First-principles data

Task: estimate the HSE06@PBE result for the PbMgSSe(11-20) surface in R3m (4.0 Å thick).
Answer: IP 5.86 eV

Task: estimate the GGA-PBE result for the Ni2GeSi(1 0 0) surface in Pmn2_1 (6.8 Å thick).
Answer: D(E) averaged from about 0.2 eV below to about 0.2 eV above EF 0.451 states/eV per atom

Q: What does GGA-PBEsol give for a neutral P vacancy in NbPO5 in P4/nmm (28-atom cell, from the pure elements) (remark: doubtful: it includes the strain energy of another functional's geometry)?
A: The formation energy is 16.02 eV.

Q: What does r²SCAN give for the (0001) surface of akimotoite (MgSiO3) in R-3 (9.1 Å film)?
A: The CBM depth below vacuum is 0.65 eV.

Q: What does RPBE give for a slab cut parallel to the (11-20) plane of InN (~7 Å thick)?
A: The CBM depth below vacuum is 4.62 eV.

Task: estimate the GGA-PBE result for the rock salt CdSe(0 0 1) surface (11.5 Å thick).
Answer: specific surface energy 0.21 J m⁻²

Q: What does GGA-PBE give for the CoCu2(1 0 0) surface in I4/mmm (3.7 Å thick)?
A: The specific surface energy is 2.19 J m⁻².

Task: estimate the GGA-PBEsol result for silicon-site arsenic in CoNiSi4 in P4/mmm (12.5% As-doped, under -1% (001) epitaxial strain).
Answer: D(E) averaged from about 0.4 eV below to about 0.4 eV above EF 0.205 states/eV per atom